{"formula": "diamond cubic Si", "sg": "Fd-3m", "case": "S on Si's site, charge +1, spin 1/2, about C3v symmetry, nucleus: Si with 4 Si at 2.35 to 2.37 Å, 3.77 Å from the atom with the most spin, mean of 6 alike", "xc": "r2SCAN on HSE06 geometries", "remark": "the isotropic part lacks core polarization", "isotropic hyperfine constant a(²⁹Si) [MHz]": -11.0, "anisotropic ²⁹Si hyperfine constant b (A∥ = a + 2b) [MHz]": -0.68}